First-principles data

MgGeTeO6 (P-31c, No. 163) was studied in HSE, where its ΔE_f equals -1.65 eV/atom.

Within r2SCAN+rVV10, LiY2Zn16 (R3m, No. 160) is found to have a ΔE_f of -0.29 eV/atom.

Within r2SCAN+rVV10, Ga2SbAs (I-42d) is found to have a ΔE_f of -0.31 eV/atom.

FeCo4Al3 (P4/mmm, No. 123) was studied in r²SCAN, where its ΔE_f equals -0.45 eV/atom.

Within r2SCAN+rVV10, Cu3In (P63/mmc, No. 194) is found to have a ΔE_f of -0.02 eV/atom.

Within r²SCAN, Cu15VMo8O32 (P1, No. 1) is found to have a ΔE_f of -1.40 eV/atom.

Mg8Cd7ZnSe8S8 (Cm, No. 8) was studied in HSEsol, where its ΔE_f equals -1.13 eV/atom.

Within r2SCAN0, Sr7Zr8Sn(BO3)16 (R-3) is found to have a ΔE_f of -3.16 eV/atom.

ZrFe4Al (F-43m, No. 216) was studied in r²SCAN, where its ΔE_f equals -0.19 eV/atom.

Within r²SCAN, Sr2NiGe3 (Fmmm, No. 69) is found to have a ΔE_f of -0.62 eV/atom.

Within r2SCAN+rVV10, MgHgSn2As4 (I-4) is found to have a ΔE_f of -0.22 eV/atom.

Within r2SCAN+rVV10, CuTa2Te4 (P21/m, No. 11) is found to have a ΔE_f of -0.34 eV/atom.

YCuW2O8 (P2/c, No. 13) was studied in HSE, where its ΔE_f equals -2.29 eV/atom.

Within r²SCAN, K16Na16(TeSO2)(TeO3)15 (P1, No. 1) is found to have a ΔE_f of -1.57 eV/atom.

Within r²SCAN, Y3GeN2 (P63/mmc, No. 194) is found to have a ΔE_f of -1.53 eV/atom.

Mo7(AsF6)F42 (Immm) was studied in HSE06+D3, where its ΔE_f equals -2.35 eV/atom.